| Compound | Space group | Case | Theory | Remark | Result | expt. |
|---|---|---|---|---|---|---|
| Ni2Cu4Al9 | P-3m1 | Co substituting for Ni, 1 in 6 | DFT (r2SCAN) | - | electronic density of states near the Fermi level (within about 0.4 eV) 0.206 states/eV per atom | - |
| Co2FeAl | Fm-3m | In substituting for Co, 1 in 16 | DFT-PBEsol | - | near-E_F spin polarization -32.42 %; total spin moment per cell 39.21 μB; max. atomic spin moment m_s 2.724 μB | - |
| AlB2-type VB2 | P6/mmm | - | DFT (r2SCAN) | - | lattice constant a 2.988 angstrom; length of lattice vector c 3.016 angstrom | a = 2.998, c = 3.055 Å (C32 (AlB2 type)) |
| ScGaAlN3 | P63mc | - | DFT (r2SCAN) | - | computed largest gap near E_F 3.454 eV; computed HOMO-LUMO gap 3.454 eV | - |
| Cu4ScLa | P6/mmm | - | PET-OMAD-S (machine-learned potential) | doubtful: it relaxed to a cell whose proportions differ from the given one's by over 8% | lowest ω_opt(Γ) (< 0 if imaginary) 52.10 cm⁻¹ | - |
| CsNiC2N2Cl | I4/mmm | Au substituting for Ni (next to 4 C), 1 in 4 | PBEsol+DMFT | - | maximum PM-phase persistent d-shell moment 1.812 μB; largest instantaneous d-shell magnetic moment 1.880 μB | - |
| TlCoBiCl6 | P312 | (11-20) surface, 6.7 Å film | DFT-PBEsol | - | ionization energy 6.06 eV | - |
| CuO | P42/mmc | As substituting for Cu, 1 in 16 | DFT-PBEsol | - | electronic density of states near the Fermi level (within about 0.4 eV) 0.589 states/eV per atom | - |
| ordered AlP0.8As0.2 | Cm | (0 1 0)-oriented surface, film thickness 7.8 Å | DFT (LDA) | - | E_vac − E_CBM 4.55 eV | - |
| Pt2BaSb2 | C2/m | neutral Pt vacancy (V_Pt) (next to 1 Pt and 4 Sb), supercell of 40 atoms | HSE03 | - | electronic density of states near the Fermi level (within about 0.4 eV) 0.431 states/eV per atom | - |
| HoNaRb2F6 | I4/m | substitutional Y impurity at the Ho site (Y_Ho), on 1 of 4 sublattice sites | PBEsol+SOC | doubtful | total spin moment per cell 11.65 μB; max. atomic spin moment m_s 3.748 μB; largest orbital moment magnitude on any atom 3.047 μB | - |
| CaPdAuAg | I-4m2 | Cd substituting for Au, 1 in 8 | hybrid DFT (HSE06) | - | electronic density of states near the Fermi level (within about 0.4 eV) 0.240 states/eV per atom | - |
| InPd2Y2 | P4/mbm | substitutional Li impurity at the Pd site (Li_Pd), on 1 of 12 sublattice sites | DFT (r2SCAN) | - | electronic density of states near the Fermi level (within about 0.4 eV) 0.559 states/eV per atom | - |
| PdTiSi | Pnma | (0 0 1)-oriented surface, film thickness 14.7 Å | HISS | - | computed band gap E_g 0.00 eV | - |
| PtSn2S6 | - | neutral S vacancy (V_S) (next to 1 Pt and 2 Sn) in a sheet, 27-atom host supercell, chemical potentials taken from the elemental phases | PET-OMat-S (machine-learned potential) | - | formation energy 1.71 eV | - |
| Pb5SSe3Te | I4mm | - | DFT (r2SCAN) | - | atomic volume 30.4 Å³/atom | - |
| In5P2As3 | C2 | Si substituting for P, 1 in 6 | hybrid DFT (HSE06) | doubtful: it includes the strain energy of another functional's geometry | energy of substitution 2.06 eV | - |
| Sn3Au2 | P63/mmc | - | rev-vdW-DF2 | doubtful: it includes the strain energy of another functional's geometry | ΔE_f -0.17 eV per atom | - |
| Si7C | Pm | substitutional P impurity at the Si site (P_Si) (site 5 of 7), 1.79% P doping | HISS | doubtful: the cell isn't fully relaxed | electronic density of states near the Fermi level (within about 0.4 eV) 0.086 states/eV per atom | - |
| PdCs2S2 | Immm | (0 1 0)-oriented surface, film thickness 14.7 Å | DFT (LDA) | - | computed band gap E_g 0.67 eV | - |
| Co5Se8 | F-43m | (0 0 1)-oriented surface, film thickness 9.7 Å | DFT (LDA) | - | electron work function 5.27 eV | - |
| W2Nb3TaC3 | P3m1 | neutral Nb-on-Ta antisite defect (Nb_Ta), 36-atom host supercell, chemical potentials taken from the elemental phases | MACE-MPA-0 (machine-learned potential) | - | formation energy 0.19 eV | - |
| Ni2YMgSi2 | P-3m1 | (10-10)-oriented surface, film thickness 17.4 Å | DFT (r2SCAN) | - | electron work function 4.72 eV | - |
| ordered ZnTe0.5Se0.5 | Pmc21 | - | WC | - | CBM effective mass 0.09 m0 | - |